DFT results

We ran r2SCAN on r2SCAN+rVV10 geometries on a Si atom (in ClH2Si; bonded to 2 H and Cl, and to O of the surface) of the adsorbed product of the step O-SiMe3* + SiH2Cl2 → O-SiH2Cl* + SiMe3Cl (earlier: SiMe3(NMe2) binds at O-H and loses NMe2 as HNMe2) on α-cristobalite SiO2 (101) with silanol number α_OH = 4.9 nm⁻² (single silanols) (adsorbate coverage of 0.61 per nm²) (remark: the product may have lower forms) and found that its net Bader charge of the silicon atom in the ground state is 2.86 e, its atoms-in-molecules (AIM) charge on Si with the core vacancy present and its charge counted is 2.38 e and its Bader electrons gained by the adsorbate upon core-hole creation (overestimates the charge transfer) is 0.23.